First-principles data

The initial uptake of MoCl5 with no inhibitor on bare Mo(110) versus dried amorphous SiO2, with strained, exposed Si and 1.4 free OH per nm² (10 Pa precursor partial pressure) was studied in transition-state theory on optB88-vdW//r2SCAN+rVV10 (no better than guessing on published processes) (remark: r2SCAN+rVV10 missed its lab check on sticking probabilities; first steps on ideal surfaces, not a film's selectivity; one patch of a glass that a learned potential made; the slab has a lower form; this approach missed its lab check on selectivity; uptake on Mo(110) may be too high; uptake on dried SiO2 may be too high), where its log10 of the uptake rate on Mo(110) over that on dried SiO2 (250 °C) equals 0.0, its log10 of the uptake rate on Mo(110) over that on dried SiO2 (400 °C) equals 0.0 and its log10 of the uptake rate on Mo(110) over that on dried SiO2 (550 °C) equals 0.2.